First-principles data

According to PBE, ZrSiO4 in F-43m has a formation energy of -3.04 eV per atom. Measurements on ZrSiO4 (zircon, I41/amd) find a formation enthalpy of -3.5125 eV/atom (298 K).